DFT results

Task: estimate the DFT-r2SCAN result for an O atom (neighbours Ga at 1.84 Å (which has 4 O), Ga at 1.87 Å (3 O), Zn at 1.94 Å (5 O); 3.18 Å from the defect) at an O vacancy holding one H (charge 0; as H on metal; the missing O was bonded to 1 Ga and 3 Zn; nearest metals Zn at 1.7 Å, Zn at 1.9 Å, Ga at 2.1 Å, Zn at 2.2 Å and In at 3.4 Å) in am-InGaZnO4 (remark: not checked against measurements; a learned potential made the glass; it may ionize in a larger cell; this form is never the stable one in HSE06).
Answer: oxygen-17 isotropic hyperfine coupling (HFC) -40.0 MHz, smallest-magnitude ¹⁷O A-tensor principal component -27.6 MHz, principal ¹⁷O HFCC (middle in magnitude) -27.8 MHz and principal value of A(¹⁷O) with the largest magnitude -64.5 MHz